Computed values

## F-terminated m-HfO2(-111) (18.3 F nm⁻²), ligand transfer F* + CCl4 → Cl* + CFCl3, which hands Cl to a top Hf atom (originally bonded to 5 F and 3 O), 1.31 nm² cell
r²SCAN+rVV10 results
remark: other bonds change too; the product has a lower form; the starting site has a lower form; the surface is metastable, as it has a lower form
Cl-Hf distance of the newly formed bond in the product: 2.61 Å